Computed values

In experiments on AlN (Fm-3m), a = 4.043 Å (rock salt (B1)). In experiments on AlN (hexagonal, P63mc), the density is 3.25 g/cm³ (293 K). At the PBEsol level, AlN in Fm-3m shows a ρ of 4.113 g/cm3, a mean nearest-neighbour distance of 2.023 Å, a lattice parameter a of 4.045 Å and a shortest interatomic distance involving Al of 2.023 Å.